Calculated properties

Q: What does binary-encounter-Bethe (BEB) theory on G0W0 levels//ωB97X-D3(BJ) give for gaseous SiBr (name: bromosilylidyne radical) (remark: not checked against measurements)?
A: The electron-impact total ionization cross section (TICS) at 50 eV is 8.51 Å², the electron-impact total ionization cross section (TICS) at 70 eV is 8.31 Å², the electron-impact total ionization cross section (TICS) at 100 eV is 7.54 Å², the electron-impact total ionization cross section (TICS) at 200 eV is 5.42 Å², the electron-impact total ionization cross section (TICS) at 500 eV is 2.95 Å² and the electron-impact total ionization cross section (TICS) at 1000 eV is 1.73 Å².

Q: What does binary-encounter-Bethe (BEB) theory on G0W0 levels//ωB97X-D3(BJ) give for gaseous Bi(NH2) (name: amidobismuth) (remark: not checked against measurements)?
A: The electron-impact total ionization cross section (TICS) at 50 eV is 8.32 Å², the electron-impact total ionization cross section (TICS) at 70 eV is 8.23 Å², the electron-impact total ionization cross section (TICS) at 100 eV is 7.59 Å², the electron-impact total ionization cross section (TICS) at 200 eV is 5.61 Å², the electron-impact total ionization cross section (TICS) at 500 eV is 3.13 Å² and the electron-impact total ionization cross section (TICS) at 1000 eV is 1.86 Å².

Q: What does binary-encounter-Bethe (BEB) theory on G0W0 levels//ωB97X-D3(BJ) give for gaseous MnCp(C2Me2)(CO) (name: (2-butyne)(carbonyl)(cyclopentadienyl)manganese) (remark: not checked against measurements; a ground state's spin is unsure)?
A: The electron-impact total ionization cross section (TICS) at 50 eV is 28.3 Å², the electron-impact total ionization cross section (TICS) at 70 eV is 30.2 Å², the electron-impact total ionization cross section (TICS) at 100 eV is 29.7 Å², the electron-impact total ionization cross section (TICS) at 200 eV is 24.2 Å², the electron-impact total ionization cross section (TICS) at 500 eV is 14.6 Å² and the electron-impact total ionization cross section (TICS) at 1000 eV is 8.93 Å².

Task: estimate the binary-encounter-Bethe (BEB) theory on G0W0 levels//ωB97X-D3(BJ) result for gaseous Hf(NMe2)2(OMe) (name: bis(dimethylamido)(methoxo)hafnium) (remark: not checked against measurements).
Answer: electron-impact total ionization cross section (TICS) at 50 eV 26.9 Å², electron-impact total ionization cross section (TICS) at 70 eV 28.2 Å², electron-impact total ionization cross section (TICS) at 100 eV 27.3 Å², electron-impact total ionization cross section (TICS) at 200 eV 21.6 Å², electron-impact total ionization cross section (TICS) at 500 eV 12.6 Å² and electron-impact total ionization cross section (TICS) at 1000 eV 7.65 Å²

Task: estimate the binary-encounter-Bethe (BEB) theory on G0W0 levels//ωB97X-D3(BJ) result for gaseous Ti(NEt2) (name: (diethylamido)titanium) (remark: not checked against measurements; a ground state's spin is unsure).
Answer: electron-impact total ionization cross section (TICS) at 50 eV 19.8 Å², electron-impact total ionization cross section (TICS) at 70 eV 20.4 Å², electron-impact total ionization cross section (TICS) at 100 eV 19.6 Å², electron-impact total ionization cross section (TICS) at 200 eV 15.4 Å², electron-impact total ionization cross section (TICS) at 500 eV 9.00 Å² and electron-impact total ionization cross section (TICS) at 1000 eV 5.45 Å²

Task: estimate the binary-encounter-Bethe (BEB) theory on G0W0 levels//ωB97X-D3(BJ) result for gaseous MgH(NiPr2) (name: (diisopropylamido)hydridomagnesium) (remark: not checked against measurements).
Answer: electron-impact total ionization cross section (TICS) at 50 eV 22.8 Å², electron-impact total ionization cross section (TICS) at 70 eV 23.8 Å², electron-impact total ionization cross section (TICS) at 100 eV 22.8 Å², electron-impact total ionization cross section (TICS) at 200 eV 17.7 Å², electron-impact total ionization cross section (TICS) at 500 eV 10.2 Å² and electron-impact total ionization cross section (TICS) at 1000 eV 6.12 Å²

Q: What does binary-encounter-Bethe (BEB) theory on G0W0 levels//ωB97X-D3(BJ) give for gaseous Si(OH)(OEt)2 (name: diethoxo(hydroxo)silicon) (remark: not checked against measurements)?
A: The electron-impact total ionization cross section (TICS) at 50 eV is 18.5 Å², the electron-impact total ionization cross section (TICS) at 70 eV is 20.0 Å², the electron-impact total ionization cross section (TICS) at 100 eV is 19.8 Å², the electron-impact total ionization cross section (TICS) at 200 eV is 16.0 Å², the electron-impact total ionization cross section (TICS) at 500 eV is 9.58 Å² and the electron-impact total ionization cross section (TICS) at 1000 eV is 5.84 Å².

Q: What does binary-encounter-Bethe (BEB) theory on G0W0 levels//ωB97X-D3(BJ) give for gaseous MoCp2(NH2) (name: amidobis(cyclopentadienyl)molybdenum) (remark: not checked against measurements)?
A: The electron-impact total ionization cross section (TICS) at 50 eV is 34.8 Å², the electron-impact total ionization cross section (TICS) at 70 eV is 35.9 Å², the electron-impact total ionization cross section (TICS) at 100 eV is 34.4 Å², the electron-impact total ionization cross section (TICS) at 200 eV is 26.8 Å², the electron-impact total ionization cross section (TICS) at 500 eV is 15.6 Å² and the electron-impact total ionization cross section (TICS) at 1000 eV is 9.39 Å².